Calculated properties

With HSE06 on r2SCAN geometries, we obtain for the coherent (111) twin boundary in ZnSe (space group #216) (ortho-twin, ε$_⊥$ = −3%, work term at constant σ$_⊥$ included, boundary spacing 35 Å) (remark: not checked against measurements) a calculated bandgap of the fault-free crystal of 2.418 eV.

With DFT-r2SCAN, we obtain for the twin lamella three spacings thick on (111) in GaP (space group F-43m) (both faces together, repeated every 57 Å) (remark: not checked against measurements) a calculated bandgap of the fault-free crystal of 1.848 eV.

Calculations on the (111) ISF in C (space group #227) (ε$_{zz}$ = +3% (z ∥ plane normal), enthalpy at the corresponding fixed σ$_{zz}$, repeat distance 49 Å) with DFT-r2SCAN (remark: not checked against measurements) yield a calculated bandgap of the fault-free crystal of 4.255 eV.

With HSE06 on r2SCAN geometries, we obtain for the inclusion of four hexagonally stacked layers on (111) in AlAs (space group F-43m) (both faces together, repeated every 53 Å) (remark: not checked against measurements) a calculated bandgap of the fault-free crystal of 2.088 eV.

Calculations on the single Shockley fault with Zhdanov notation (3,1) on (0001) in SiC (space group #186) (4H, Zhdanov symbol counted toward the Si-face, out-of-plane strain ε$_⊥$ = +3% (tensile), enthalpy at the corresponding fixed stress, one fault per 52 Å) with TASK on r2SCAN geometries (remark: not checked against measurements) yield a calculated bandgap of the fault-free crystal of 2.753 eV.

Calculations on the coherent (111) twin boundary in GaAs (space group #216) (twinned by rotation, not reflection, boundary recurring every 36 Å) with HSE06 on r2SCAN geometries (remark: not checked against measurements) yield a calculated bandgap of the fault-free crystal of 1.354 eV.

With HSE06 on r2SCAN geometries, we obtain for the antiphase boundary on (110) in InP (space group F-43m) (after sliding sideways from the ideal structure, under 3% compressive strain along the plane's normal, counting the work against that constant stress, repeated every 28 Å) (remark: not checked against measurements) a calculated bandgap of the fault-free crystal of 1.374 eV.

Calculations on the coherent (111) twin boundary in InAs (space group #216) (twinned by rotation, not reflection, boundary recurring every 36 Å) with HSE06 on r2SCAN geometries (remark: not checked against measurements) yield a calculated bandgap of the fault-free crystal of 0.345 eV.

With DFT-r2SCAN, we obtain for the (0001) extrinsic stacking fault in BN (space group #186) (image separation of 53 Å) (remark: not checked against measurements) a calculated bandgap of the fault-free crystal of 5.735 eV.

With HSE06 on r2SCAN geometries, we obtain for the (0001) extrinsic stacking fault in Ge (space group #194) (image separation of 56 Å) a calculated bandgap of the fault-free crystal of 0.397 eV.

Calculations on the coherent (111) twin boundary in InSb (space group #216) (rotation-type twin, biaxially compressed by 2% in the fault plane, boundary-to-boundary separation 34 Å) with HSE06 on r2SCAN geometries (remark: not checked against measurements) yield a calculated bandgap of the fault-free crystal of 0.346 eV.

Calculations on the coherent (111) twin boundary in GaSb (space group #216) (ortho-twin, ε$_⊥$ = −3%, work term at constant σ$_⊥$ included, boundary spacing 34 Å) with TASK on r2SCAN geometries (remark: not checked against measurements) yield a calculated bandgap of the fault-free crystal of 0.718 eV.